## cubic TaC, (001) slab, 13.3 Å thick film
PET-OMAD-S (machine-learned potential) results
surface energy: 1.61 J/m2
experimental value: TaC (phase not stated): mean surface energy = 1.29 J/m² (1373 K)

## ordered Mg0.8Zn0.2O (space group Immm), (010) slab, 8.4 Å thick film
PBE+D4+U results
remark: doubtful: it includes the strain energy of another functional's geometry
surface energy: 1.11 J/m2